Calculated properties

## monoclinic Pd5Sn [C2/m, monoclinic], +3% (010) biaxial strain, out-of-plane dimension fixed
OFR2 results
N(E) within ~0.2 eV of EF: 0.778 states/eV per atom

## tetragonal Ti4GaSi [I422, tetragonal]
r²SCAN results
intrinsic resistivity at 300 K: 33.1 micro-ohm cm

## Sr3P2 [C2/m]
GGA-PBEsol results
remark: doubtful
mh* (harmonic average over directions): 0.807 m₀

## BaGe2 [P-3m1]
SevenNet-0 (machine-learned potential) results
lowest optical-branch frequency at the BZ center (negative for an imaginary mode): 60.50 cm⁻¹

## NbTi2AlB [P4/mmm]
r²SCAN results
mean atomic volume: 15.7 Å^3/atom

## cubic LiCaCoH6 [F-43m, cubic], -2% biaxial strain parallel to (110)
MACE-MPA-0 (machine-learned potential) results
mean atomic volume: 8.5 Å^3/atom

## YScCu2Ge2 [P3m1]
BEEF-vdW results
N(E) within ~0.2 eV of EF: 0.209 states/eV per atom

## rhombohedral LaNiCuGa [R3m, rhombohedral]
GGA-PBEsol results
N(E) within ~0.2 eV of EF: 0.712 states/eV per atom
average band velocity magnitude at EF: 3.877 10⁵ m/s
G_VRH: 34.00 GPa
E_Hill: 90.38 GPa
elastic constant C11: 162.7 GPa
elastic constant C12: 71.56 GPa

## trigonal Ga3AlP2As2 [P3m1, trigonal], uniaxial ε_[1-100] = +2.4%, ε⊥ = 0
GGA-PBEsol results
strain energy: 5.395 meV atom⁻¹
uniaxial stress (+ tensile, − compressive): 3.310 GPa

## monoclinic Na2Ag3Br5 [C2/m, monoclinic]
GW (G0W0 from r²SCAN) results
theoretical band-gap energy: 3.12 eV

## rhombohedral CdZn3O4 [R3m, rhombohedral], -2.4% (11-20) biaxial strain, out-of-plane dimension fixed
GGA-PBEsol results
remark: doubtful: two programs disagree under PBEsol
strain energy: 14.21 meV atom⁻¹

## orthorhombic HfTiO4 [Pmc21, orthorhombic]
HLE17 results
theoretical band-gap energy: 2.67 eV
experimental value: HfTiO4 (orthorhombic, Pbcn): optical gap = 3.42 eV (film, annealed, indirect allowed transition, XPS Hf:Ti 0.38:0.62, optical absorption)